{"formula": "SF6 adsorbed on Si(111), with one Cl on each top Si atom", "case": "coverage 0.87 per nm², intact", "xc": "HSE06-D3//r2SCAN+rVV10", "remark": "not checked against measurements", "ΔE_ads (negative means binding) [eV]": -0.16}
{"formula": "RuO4 adsorbed on bare hexagonal La2O3(0001)", "case": "coverage 0.83 per nm², intact", "xc": "HSE06-D3//r2SCAN+rVV10", "remark": "not checked against measurements", "ΔE_ads (negative means binding) [eV]": -1.15}
{"formula": "SiH2(NEt2)2 adsorbed on fluorinated bixbyite Y2O3(111), with 3.1 bridging F per nm²", "case": "molecularly adsorbed at 0.52 per nm²", "xc": "r2SCAN+rVV10", "remark": "not checked against measurements", "ΔE_ads (negative means binding) [eV]": -2.03}
{"formula": "HCOOH adsorbed on the (10-15) face of ruthenium with an existing adlayer of 1.8 acac/nm²", "case": "1.69 nm² cell, acac: acetylacetonate", "xc": "r2SCAN+rVV10//rev-vdW-DF2", "remark": "the same calculation in rev-vdW-DF2 missed its lab check on clean surfaces", "binding energy to the surface (negative if bound) [eV]": -1.86}
{"formula": "hydroxylated MgO(111) carrying 13.1 bridging OH per square nanometre, with adsorbed ZrCl4", "case": "molecularly adsorbed at 1.09 per nm²", "xc": "ωB97M-V//r2SCAN+rVV10", "remark": "not checked against measurements", "ΔE_ads (negative means binding) [eV]": -2.68}
{"formula": "O3 on α-SiO2(0001) (quartz) with 9.7 F/nm²", "case": "molecularly adsorbed at 0.70 per nm²", "xc": "ωB97M-V//r2SCAN+rVV10", "remark": "not checked against measurements", "ΔE_ads (negative means binding) [eV]": -0.20}
{"formula": "hexafluorobutadiene adsorbed on aminated monoclinic HfO2(001), with 3.8 bridging NH2 and 3.8 bridging OH per nm²", "case": "molecularly adsorbed at 0.95 per nm²", "xc": "HSE06-D3//r2SCAN+rVV10", "remark": "not checked against measurements; the surface is metastable, as it has a lower form; at best metastable, as a reacted form is lower in r2SCAN+rVV10", "ΔE_ads (negative means binding) [eV]": -0.52}
{"formula": "MgCp2 adsorbed on hydroxylated β-Ga2O3(010), with 5.8 terminal OH and 5.8 bridging OH per nm²", "case": "molecularly adsorbed at 0.73 per nm²", "xc": "HSE06-D3//r2SCAN+rVV10", "remark": "not checked against measurements; partly dissociated, with a bond stretched by over 18%", "ΔE_ads (negative means binding) [eV]": -1.80}
{"formula": "CH3 adsorbed on Al-terminated RuAl(100) precovered with 1.9 chd per nm²", "case": "1.61 nm² cell, chd: 1,3-cyclohexadiene", "xc": "optB88-vdW//rev-vdW-DF2", "remark": "the same calculation in rev-vdW-DF2 missed its lab check on clean surfaces", "binding energy to the surface (negative if bound) [eV]": -2.43}
{"formula": "chd adsorbed on Rh(111) precovered with 2.5 Me-amd per nm²", "case": "1.57 nm² cell, Me-amd: N,N'-dimethylacetamidinate, chd: 1,3-cyclohexadiene", "xc": "rev-vdW-DF2", "remark": "this method missed its lab check on clean surfaces", "binding energy to the surface (negative if bound) [eV]": -1.72}
{"formula": "atomic Cl adsorbed on Ni-terminated δ-Ni2Si(100) (axes b < a < c) precovered with 7.6 CH3 per nm²", "case": "1.05 nm² cell", "xc": "optB88-vdW//rev-vdW-DF2", "remark": "the same calculation in rev-vdW-DF2 missed its lab check on clean surfaces; the layer rearranges into a higher form than its reference, and a lower one may exist; the search may have missed a lower arrangement of the layer", "binding energy to the surface (negative if bound) [eV]": -2.58, "ΔE_ads relative to the clean surface (positive = weaker adsorption) [eV]": 0.93}
{"formula": "HBr on a free-standing MoSe2 monolayer", "case": "molecularly adsorbed at 0.66 per nm²", "xc": "rev-vdW-DF2//r2SCAN+rVV10", "remark": "not checked against measurements", "ΔE_ads (negative means binding) [eV]": -0.18}
{"formula": "atomic N adsorbed on fluorinated α-Al2O3(1-102), with 8.2 terminal F and 8.2 bridging F per nm²", "case": "coverage 0.82 per nm²", "xc": "RPBE-D3//r2SCAN+rVV10", "remark": "not checked against measurements; the surface is metastable, as it has a lower form", "ΔE_ads (negative means binding) [eV]": -0.07, "ΔE_ads relative to ½ N2(g) [eV]": 4.98}
{"formula": "H2O adsorbed on Al/Cu-terminated η2-CuAl(001) (axes b < c < a)", "xc": "rev-vdW-DF2", "remark": "this method missed its lab check", "binding energy to the surface (negative if bound) [eV]": -0.76}
{"formula": "CH4 on clean sphalerite-structure ZnS(110)", "case": "molecularly adsorbed at 0.82 per nm²", "xc": "rev-vdW-DF2//r2SCAN+rVV10", "remark": "the same calculation in r2SCAN+rVV10 missed its lab check", "ΔE_ads (negative means binding) [eV]": -0.16}
{"formula": "SiCl4 on dmap-precovered Ni/Si-terminated NiSi(111) (1.9 dmap/nm²)", "case": "1.54 nm² cell, dmap: 1-dimethylamino-2-propoxide", "xc": "RPBE//rev-vdW-DF2", "remark": "the same calculation in rev-vdW-DF2 missed its lab check on clean surfaces; the layer has a lower arrangement that the search missed", "binding energy to the surface (negative if bound) [eV]": 0.35}
{"formula": "ScCp3 adsorbed on Al/Sc-terminated Al3Sc(111) precovered with 2.5 CH3CH(CH2)CH3 per nm²", "case": "periodic surface cell of 2.03 square nanometres", "xc": "RPBE//rev-vdW-DF2", "remark": "the same calculation in rev-vdW-DF2 missed its lab check on clean surfaces", "binding energy to the surface (negative if bound) [eV]": 0.30, "ΔE_ads relative to the clean surface (positive = weaker adsorption) [eV]": 0.52}
{"formula": "MgCp2 adsorbed on bare monoclinic ZrO2(-111)", "case": "molecularly adsorbed at 0.75 per nm²", "xc": "ωB97M-V//r2SCAN+rVV10", "remark": "not checked against measurements; partly dissociated, with a bond stretched by over 18%", "ΔE_ads (negative means binding) [eV]": -2.62}
{"formula": "HfCp(NMe2)3 adsorbed on a free monolayer of WS2", "case": "molecularly adsorbed at 0.72 per nm²", "xc": "rev-vdW-DF2//r2SCAN+rVV10", "remark": "not checked against measurements", "ΔE_ads (negative means binding) [eV]": -0.70}
{"formula": "octafluorocyclobutane adsorbed on θ-TaN(0001), with a full layer of NH in the places of the next N", "case": "molecularly adsorbed at 1.12 per nm²", "xc": "vdW-DF2", "remark": "not checked against measurements; an idealized termination", "ΔE_ads (negative means binding) [eV]": -0.34}
{"formula": "ClF3 adsorbate on dimerized Si0.5Ge0.5(100), 2×1 reconstruction, every dimer atom carrying exactly one Cl", "case": "molecularly adsorbed at 0.82 per nm²", "xc": "r2SCAN+rVV10", "remark": "not checked against measurements; one random arrangement of the alloy; at best metastable, as a reacted form is lower in r2SCAN+rVV10", "ΔE_ads (negative means binding) [eV]": -0.48}
{"formula": "MoH2Cp2 adsorbed on Mo(111)", "xc": "r2SCAN+rVV10//rev-vdW-DF2", "remark": "the same calculation in rev-vdW-DF2 missed its lab check; an adsorbate's ring lies on the surface, and has nearly left its metal; some starts fell apart, so it may be short-lived", "binding energy to the surface (negative if bound) [eV]": -5.76, "formation energy E_f with respect to solid molybdenum and gaseous CH4 and H2 [eV]": 7.41}
{"formula": "TiBr4 on Al-terminated Al3Ti(110) with a preadsorbed C2H5 density of 5.7 × 10¹⁴ cm⁻²", "case": "periodic surface cell of 1.4 square nanometres", "xc": "RPBE//rev-vdW-DF2", "remark": "the same calculation in rev-vdW-DF2 missed its lab check on clean surfaces", "binding energy to the surface (negative if bound) [eV]": 0.26}
{"formula": "C2H2 adsorbed on the mixed aluminum/cobalt-terminated (110) face of CoAl already covered with 4.4 CO species per square nanometer", "case": "periodic surface cell of 0.91 square nanometres", "xc": "optB88-vdW//rev-vdW-DF2", "remark": "the same calculation in rev-vdW-DF2 missed its lab check on clean surfaces", "binding energy to the surface (negative if bound) [eV]": -2.85, "ΔE_ads relative to the clean surface (positive = weaker adsorption) [eV]": 0.05}